DFT results

1. Mg2Cu2SnSb (P-4m2), 1 + 1 superlattice: PET-OMat-S (machine-learned potential) atomic volume 20.1 Å³/atom
2. In$_2$Al$_2$As$_2$BiSb (Pmm2), m/n superlattice, m = 2, n = 2: BLYP+D3(BJ) atomic volume 29.5 Å³/atom